amorphous InZnO_x (In/Zn = 1/2), O atom (bonded to 2 In and 2 Zn; 3.24 Å from the defect) at an O vacancy holding one H (charge +1; as H on metal; the missing O was bonded to 4 Zn; nearest metals Zn at 1.9 Å, Zn at 1.9 Å, Zn at 2.0 Å, Zn at 2.5 Å and Zn at 3.5 Å) | LAK on r2SCAN geometries (remark: such values missed their lab check; a learned potential made the glass; the sign means little, as η is near 1) | electric quadrupole coupling constant C_Q of the O-17 nucleus: 1.67 MHz
α-phase Ga2O3 (space group R-3c) with 3.12% of the Ga atoms replaced by Hf (1.3×10²¹ cm⁻³), periodic charge-neutral doping, pristine r2SCAN lattice constants, SOC not included | HSE06 on r2SCAN geometries (remark: not checked against measurements) | ΔE_VBM (doped minus undoped, host cores aligned): -0.065 eV | unfolded spectral weight of the valence band maximum: 96 % | Hf contribution to the valence band maximum: 0.1 % | change in CBM energy due to doping, with the host atom cores as reference: -0.076 eV | remaining spectral weight at the bottom of the conduction band: 98 % | CBM weight on Hf: 0.6 %
wurtzite AlN (P63mc), Hf on Al's site next to a vacancy of N, net spin 1 μB at charge -1 and 0 μB at charge -2 | HISS (remark: this method missed its lab check) | (2-/1-) double acceptor level above the valence band: 5.42 eV | (2-/1-) double acceptor level below the conduction band: 1.19 eV
[MoOCl2(OH)3]²⁻, H⁺/[MoCl2(OH)4]²⁻ couple in aqueous solution | ωB97M-V/SMD//B3LYP-D4 with 12 explicit outer waters (remark: the method's mean absolute error on like measurements is 0.19 V) | E⁰ vs. standard hydrogen electrode: 0.02 V